Computed values

Q: What does G0W0 from r2SCAN + r2SCAN relaxation energies give for a lead-on-scandium substitution (Pb_{Sc}) in ordered Sc0.125Al0.875N in Cm (alloy with an ordered atomic arrangement) (remark: spin-orbit coupling matters here, and is left out; a charge may not be stable; the host's gap may be too narrow; not converged with the cell's size; not checked against measurements)?
A: The (+/0) defect level above the top of the valence band is 3.97 eV and the (0/-) defect level above the top of the valence band is 4.05 eV.

Task: estimate the HISS result for a complex of an oxygen self-interstitial and a zirconium-on-silicon substitution (O_{i}–Zr_{Si}) in low quartz (silicon(IV) oxide) (total magnetic moment 1 μB for q = +1 and 0 μB for q = 0) (remark: it has rearranged away from the named sites; this method missed its lab check).
Answer: (+/0) defect level above the top of the valence band 2.30 eV and (+/0) defect level below the bottom of the conduction band 6.68 eV

Q: What does DD-r2SCAN give for a complex of a hafnium vacancy and a tungsten-on-hafnium substitution (V_{Hf}–W_{Hf}) in monoclinic hafnium(IV) oxide in P21/c (total magnetic moment 1 μB for q = -1 and 0 μB for q = -2) (remark: one charge is never the lowest (negative U))?
A: The (-/2-) defect level above the top of the valence band is 2.02 eV and the (-/2-) defect level below the bottom of the conduction band is 4.56 eV.

Task: estimate the HSE result for a copper-on-tantalum substitution (Cu_{Ta}) in ferroelectric lithium metatantalate in R3c (remark: less sure for a partly filled d or f shell; the carriers may be the host's own; a charge may not be stable; the host's gap is unsure; this method missed its lab check).
Answer: (4+/3+) defect level above the top of the valence band 0.72 eV and (4+/3+) defect level below the bottom of the conduction band 4.71 eV

Task: estimate the DD-RSH-CAM result for a nitrogen interstitial (N_{i}) in antimonselite (diantimony triselenide) (remark: a lower state may be missing; this method missed its lab check).
Answer: (3+/+) defect level above the top of the valence band 0.34 eV, (3+/+) defect level below the bottom of the conduction band 1.04 eV, (+/-) defect level above the top of the valence band 0.39 eV, (+/-) defect level below the bottom of the conduction band 0.99 eV, (-/3-) defect level above the top of the valence band 1.04 eV and (-/3-) defect level below the bottom of the conduction band 0.33 eV

Task: estimate the HSE result for a nickel interstitial (Ni_{i}) in bixbyite dysprosium sesquioxide (remark: a lower state may be missing; less sure for a partly filled d or f shell; a charge may not be stable; the host's gap may be too narrow; this method missed its lab check).
Answer: (3+/2+) defect level above the top of the valence band 0.15 eV and (3+/2+) defect level below the bottom of the conduction band 5.31 eV

Task: estimate the HSE result for a ruthenium-on-germanium substitution (Ru_{Ge}) in quartz-type germanium(IV) oxide (remark: not converged with the cell's size; less sure for a partly filled d or f shell; a charge may not be stable; the carriers may be the host's own; the host's gap may be too narrow).
Answer: (3+/2+) defect level above the top of the valence band 0.23 eV

Task: estimate the r2SCAN+rVV10 with HSE06 band edges result for an erbium-on-molybdenum substitution (Er_{Mo}) in 3R-moly disulfide in R3m (remark: a charge may not be stable; an unsure finite-size correction; this method missed its lab check; 4f levels left out).
Answer: (2-/3-) defect level above the top of the valence band 1.31 eV and (2-/3-) defect level below the bottom of the conduction band 0.12 eV

Q: What does G0W0 from r2SCAN + r2SCAN relaxation energies give for Ir on Ti's site in tetragonal PbTiO3 in P4mm (remark: spin-orbit coupling matters here, and is left out; less sure for a partly filled d or f shell; the host's gap is unsure; a doubtful quasiparticle; not converged with the cell's size; not checked against measurements)?
A: The (0/-) defect level above the top of the valence band is 1.56 eV.

Q: What does HSE give for self-trapped holes (a peroxide at charge +2) in amorphous In-Ga-Zn oxide (In:Ga:Zn = 5:1:3) (within a few angstroms of a valence-band-edge oxygen atom, originally with one zinc neighbor at 1.89 Å and indium neighbors at 2.07, 2.24 and 2.24 Å) (remark: a learned potential made the glass; not checked against measurements, and a related check on crystals missed; one site in one model)?
A: The (2+/0) defect level above the top of the valence band is 0.75 eV.

Task: estimate the r2SCAN with HSE06 band edges result for W on La's site in rhombohedral LaAlO3 in R-3c (remark: spin-orbit coupling matters here, and is left out; less sure for a partly filled d or f shell; r2SCAN misplaces the host's 4f levels; the host's gap may be too narrow).
Answer: (3+/+) defect level above the top of the valence band 2.49 eV, (3+/+) defect level below the bottom of the conduction band 2.83 eV, (+/0) defect level above the top of the valence band 3.82 eV, (+/0) defect level below the bottom of the conduction band 1.50 eV, (0/-) defect level above the top of the valence band 4.72 eV and (0/-) defect level below the bottom of the conduction band 0.60 eV

Task: estimate the HISS result for a vanadium-on-zirconium substitution in m-zirconium(IV) oxide (total magnetic moment 1 μB for q = +2 and 0 μB for q = +1) (remark: the same atoms are lower as another defect; the host itself traps this carrier about as well; this method missed its lab check).
Answer: (2+/+) defect level above the top of the valence band 0.90 eV and (2+/+) defect level below the bottom of the conduction band 5.24 eV

Q: What does dielectric-dependent range-separated hybrid r2SCAN give for substrate-free 1L-WSi2N4 with one adsorbed Au atom (remark: such values missed their lab check)?
A: The (0/-) defect level above the top of the valence band is 1.50 eV, the (0/-) defect level below the bottom of the conduction band is 1.76 eV and the (0/-1) transition level referenced to vacuum is -4.29 eV.

Q: What does DD-RSH-CAM give for a beryllium-on-aluminum substitution (Be_{Al}) in Al7BN8 in Cm (ordered alloy, Wyckoff position 4b, coordinated by 4 N at an average distance of 1.90 Å) (remark: this method missed its lab check)?
A: The (3+/2+) defect level above the top of the valence band is 0.43 eV, the (3+/2+) defect level below the bottom of the conduction band is 5.47 eV, the (2+/+) defect level above the top of the valence band is 1.35 eV, the (2+/+) defect level below the bottom of the conduction band is 4.54 eV, the (+/-) defect level above the top of the valence band is 2.48 eV and the (+/-) defect level below the bottom of the conduction band is 3.41 eV.

Q: What does HISS give for a gold-on-hafnium substitution (Au_{Hf}) in ordered Hf0.5Zr0.5O2 in Pc (total magnetic moment 0 μB for q = -1 and 1 μB for q = -2) (remark: this method missed its lab check)?
A: The (-/2-) defect level above the top of the valence band is 3.50 eV and the (-/2-) defect level below the bottom of the conduction band is 2.99 eV.

Task: estimate the dielectric-dependent range-separated hybrid r2SCAN result for substitutional Ru on the Te site in freestanding 2H-MoTe2 monolayer (remark: such values missed their lab check).
Answer: (+/0) defect level above the top of the valence band 0.32 eV, (+/0) defect level below the bottom of the conduction band 1.59 eV, (+1/0) transition level referenced to vacuum -5.08 eV, (0/-) defect level above the top of the valence band 1.17 eV, (0/-) defect level below the bottom of the conduction band 0.73 eV and (0/-1) transition level referenced to vacuum -4.23 eV